Computed values

At the r²SCAN level, dibarium trisilicate (Ba2Si3O8) (P2_1/c, monoclinic) shows a bulk modulus of 64 GPa.
At the r²SCAN level, Co2CaP2 (I4/mmm, tetragonal) shows an energy of formation of -0.86 eV per atom.